Computed values

We ran PET-OMat-S+D3(BJ) (machine-learned potential) on Ag2HgGeTe4 (space group I-42m, No. 121) (+0.5% biaxial strain in the (100) plane) and found that its atomic volume is 31.8 Å³ per atom.

We ran r2SCAN+D3(BJ) on ZrGe3S2Se6 (space group Pm, No. 6) and found that its atomic volume is 23.5 Å³ per atom.